First-principles data

Calculations on cubic ZnSbAs (P213) (under 1 GPa pressure) with PET-OMat-S (machine-learned potential) yield an average volume per atom of 22.2 Å3/atom.

Calculations on TaZr2TiN2 (Amm2) with SCAN yield an optical reflectivity at a wavelength of 589 nm of 49.84 %, a refractive index n (λ = 589 nm) of 3.309, a k (589 nm) of 2.797, a refractive index n (λ = 193 nm) of 1.879 and a k (193 nm) of 2.110.

With rSCAN, we obtain for layered perovskite K2MnF4 a net magnetic moment μ of 0.71 Bohr magnetons per atom.

Calculations on orthorhombic Ca2LaPt2PdGe3 (Amm2) with DFT-r2SCAN yield a lowest Γ-point phonon frequency excluding acoustic modes (imaginary reported as negative) of 51.85 cm^-1.